TaNbO5 (space group Pm), +1.6% biaxial strain in the (001) plane
functional: PBEsol
a-axis lattice constant: 3.900 Å
unit cell dimension b: 3.915 Å
c-axis length: 6.733 Å
density ρ: 5.972 g/cm^3
avg. NN distance rNN: 1.942 Å
smallest first-neighbour distance of niobium: 1.872 Å